Calculated properties

DFT (r2SCAN) predicts that Pr2Ni12As7 in P-6 has an average Bader charge of Pr of 1.54 e, an average Bader charge of Ni of 0.04 e and an average Bader charge of As of -0.51 e.
DFT (r2SCAN) gives orthorhombic Sn3In3La2 in Pmmm a DOS at the Fermi level (SOC included) of 0.46 per eV per atom.